BaO$_6$SrTiZr [Pmmm]
functional: MACE-MPA-0+D3(BJ) (machine-learned potential)
remark: doubtful: the cell and its end members may not have kept one structure
formation energy referenced to the P4/mmm phases of Ba$_2$ZrTiO$_6$ and Sr$_2$ZrTiO$_6$: 2.575 meV per atom